A15 vanadium-gallium, +3% biaxial strain in the (001) plane
functional: PBEsol
volume: 13.5 Å³ per atom